Calculated properties

Fe3 Pt3 V2(001) surface in P4/mmm, No. 123, slab: large by learned potential, on a structure that it relaxed and DFT didn't → MLIP adsorption energy of O (MLIP-relaxed structure, no DFT relaxation) -1.09 eV
B1 Co2 Fe1(110) surface in Pnma, No. 62, slab: large by learned potential, on a structure that it relaxed and DFT didn't → MLIP adsorption energy of O (MLIP-relaxed structure, no DFT relaxation) -1.025 eV